r2SCAN+rVV10 run on B2 VRu, Mn_V, 1 of 16 replaced finished: spin polarization ratio near the Fermi energy = 54.51 %, highest spin moment of any atom = 3.857 Bohr magnetons
PBEsol run on Ca1 O2 in Pna21, (1 0 0)-oriented surface, 10.5 Å thick film finished: surface energy γ = 1.18 J/m²
HSE06 run on Fe4 Ge2 Hf1 in P42/mnm finished: electronic DOS in a window of about ±0.4 eV centered on the Fermi energy = 0.409 states/eV per atom, spin polarization ratio near the Fermi energy = -47.78 %, highest spin moment of any atom = 3.001 Bohr magnetons
r²SCAN run on C40 TiSi2 in P6222, Ta_Ti, Ta doping level: 11.1% finished: unit cell dimension a = 4.716 Å, cell parameter along the c axis = 6.557 Å, average nearest-neighbor distance at the 10-coordinate dopant site = 2.686 Å, relative change in volume per atom = 0.340 %
vdW-DF-cx run on stannite Cu2CoSnS4 finished: computed highest occupied to lowest unoccupied eigenvalue gap = 0.000 eV
HSE06 run on CsCuAs in C2/m, (010) surface, 6.2 Å film (remark: doubtful: this k-mesh is coarse for a metal) finished: ionisation energy = 3.24 eV
HSEsol run on Ba1 Co1 La2 in R3m, (11-20)-oriented surface, 4.1 Å thick film (remark: doubtful) finished: electron work function = 2.63 eV
PET-OMat-S (machine-learned potential) run on Hf2PtSi3 in Fmmm finished: modulus of rigidity (Hill average) = 39.72 GPa, Hill-averaged Young's modulus = 109.9 GPa, Γ-point frequency of the computational cell's topmost phonon branch = 500.9 cm⁻¹, VRH Poisson's ratio = 0.384, longitudinal sound speed in the polycrystalline material = 4.475 km/s, shear sound speed (polycrystalline) = 1.945 km/s